BiAlCl6 (space group P21/c) / r²SCAN shifted to the HSE06 gap+SOC / index of refraction at 34° to the a-axis for a wavelength of 589 nm: 1.89 / real part of the refractive index for E ∥ b at 589 nm: 1.94 / principal refractive index at 589 nm (axis inclined 38° to c): 1.96
platinum tetrafluoride (PtF4) (space group P212121, orthorhombic) / r²SCAN shifted to the HSE06 gap / RI at 589 nm (along a): 1.93 / real part of the refractive index for E ∥ b at 589 nm: 2.00 / n (E ∥ c, λ = 589 nm): 2.02
Cs4La3Se8Sm (space group R-3m, rhombohedral) / r²SCAN+rVV10 shifted to the HSE06 gap / refractive index perpendicular to the c axis at 589 nm: 2.44 / n (E ∥ c, λ = 589 nm): 2.32
BBaO4Sb (space group Pnma, orthorhombic) / r²SCAN shifted to the HSE06 gap / RI at 589 nm (along a): 1.90 / real part of the refractive index for E ∥ b at 589 nm: 2.05 / n (E ∥ c, λ = 589 nm): 1.91
Tl3WI2Br6 (space group P-1) / r²SCAN+U+rVV10 shifted to the HSE06 gap / index of refraction at 44° to the a-axis for a wavelength of 589 nm: 2.02 / refractive index at 589 nm for light polarized at 33° to b: 2.48 / principal refractive index at 589 nm (axis inclined 27° to c): 2.80
PSScSe3 (space group P-1, triclinic) / r²SCAN+rVV10 shifted to the HSE06 gap / principal refractive index at 589 nm (axis inclined 41° to c): 2.71 / refractive index at 589 nm for light polarized at 38° to b: 2.88 / index of refraction at 5° to the a-axis for a wavelength of 589 nm: 3.09
SrAs2O6 (space group P-31m) / r²SCAN shifted to the HSE06 gap / refractive index perpendicular to the c axis at 589 nm: 1.82 / n (E ∥ c, λ = 589 nm): 1.78
lead metavanadate (PbV2O6) (space group Pnma, orthorhombic) / r²SCAN shifted to the HSE06 gap / RI at 589 nm (along a): 2.55 / real part of the refractive index for E ∥ b at 589 nm: 2.39 / n (E ∥ c, λ = 589 nm): 2.58